Within PBEsol ΔSCF on r²SCAN+rVV10 geometries, an O atom (in C3CoNO4; bonded to C and Co) of reacted Co(CO)3(NO) (split into C2CoNO3 (on Ir) and CO (on Ir and O)) on (111) surface of iridium with 25% of its fcc hollows occupied by oxygen in a 2×2 superstructure (surface coverage 0.98 nm⁻²) (remark: its lab check passed, but had no case like this; other products may be lower) is found to have a core-level O 1s binding energy (from the Fermi level, calibrated to one measured line) of 530.94 eV.
Within r²SCAN ΔSCF on r²SCAN+rVV10 geometries, a surface O atom (bonded to H and Hf, and to Si of the adsorbate; donating an H bond to Cl; 0.1 Å below the adsorbate-free surface's top heavy atom; one of 2 alike) beside intact adsorbed Si2Cl6 on a-HfO2 functionalized with OH at 6.7 groups/nm² (surface coverage 0.84 nm⁻²) (remark: its lab check passed, but had no case like this; one small patch, and a learned potential made the glass; at best metastable, as a reacted form is lower) is found to have a core-level O 1s binding energy (from the vacuum level of the adsorbate-free surface, calibrated to one measured line) of 536.75 eV, a core-level O 1s binding-energy shift (relative to the substrate's own line) of 2.41 eV, an initial-state part of the O 1s shift (relative to the substrate's own line) of 1.34 eV and a final-state (screening) part of the O 1s shift (relative to the substrate's own line) of 1.07 eV.
Within HSE06 ΔSCF on r²SCAN+rVV10 geometries, a surface O atom (bonded to Zn, and to Si of the adsorbate; 0.6 Å above the adsorbate-free surface's top heavy atom) beside the adsorbed product of the step SiCl3* → SiCl2* + Cl* (earlier: Si2Cl6 dissociates at its bond to SiCl3; SiCl3 = trichlorosilyl) on clean wurtzite ZnO(10-10) (surface coverage 0.75 nm⁻²) (remark: its lab check passed, but had no case like this; the product may have lower forms) is found to have a core-level O 1s binding energy (from the vacuum level of the adsorbate-free surface, calibrated to one measured line) of 535.90 eV and a core-level O 1s binding-energy shift (relative to the substrate's own line) of 0.53 eV.
Within HSE06 ΔSCF on r²SCAN+rVV10 geometries, a surface O atom (bonded to H and Si, and to Al of the adsorbate; 3.4 Å below the adsorbate-free surface's top heavy atom) beside intact adsorbed AlMeCl2 on α-cristobalite SiO2(101) with 2.4 OSiMe3 and 2.4 OH per nm² (coverage 0.61 per nm²) (remark: its lab check passed, but had no case like this; one of several forms of this termination) is found to have a core-level O 1s binding energy (from the vacuum level of the adsorbate-free surface, calibrated to one measured line) of 539.44 eV and a core-level O 1s binding-energy shift (relative to the substrate's own line) of 2.21 eV.
Within HSE06 ΔSCF on r²SCAN+rVV10 geometries, a surface O atom (bonded to 2 Zr, and to Al of the adsorbate; level with the adsorbate-free surface's top heavy atom) beside intact adsorbed AlMe2Cl on bare monoclinic ZrO2(-111) (coverage 0.75 per nm²) (remark: its lab check passed, but had no case like this) is found to have a core-level O 1s binding energy (from the vacuum level of the adsorbate-free surface, calibrated to one measured line) of 535.11 eV and a core-level O 1s binding-energy shift (relative to the substrate's own line) of -0.07 eV.
A surface O atom (bonded to H and 3 Al; 0.1 Å below the adsorbate-free surface's top heavy atom) beside the adsorbed product of the step NH3 → NH2* + H* (NH3 dissociates at a bond to H) on clean α-Al2O3(0001) (surface coverage 0.73 nm⁻²) was studied in PBEsol ΔSCF on r²SCAN+rVV10 geometries (remark: the product may have lower forms), where its core-level O 1s binding energy (from the vacuum level of the adsorbate-free surface, calibrated to one measured line) equals 537.75 eV and its core-level O 1s binding-energy shift (relative to the substrate's own line) equals 2.29 eV.
A surface O atom (bonded to 2 H and 2 La; donating an H bond to O; 0.2 Å below the adsorbate-free surface's top heavy atom) beside reacted Cl2 (split into 2 × Cl (on La)) on hydroxylated hexagonal La2O3(0001), with 10.0 OH per nm² (coverage 0.83 per nm²) was studied in PBEsol ΔSCF on r²SCAN+rVV10 geometries (remark: its lab check passed, but had no case like this; one of several forms of this termination; the surface is metastable, as it has a lower form; other products may be lower; a little less sure, as it converged slowly), where its core-level O 1s binding energy (from the vacuum level of the adsorbate-free surface, calibrated to one measured line) equals 536.82 eV.